Computed values

* Rb3NiH6 (space group Fm-3m): MACE-MPA-0 (machine-learned potential) isotropic shear modulus μ (Hill approximation) 6.20 GPa, Hill Young's modulus EH 16.25 GPa, elastic tensor component C11 25.00 GPa, elastic tensor component C12 9.03 GPa, elastic tensor component C44 5.22 GPa, ν_VRH 0.311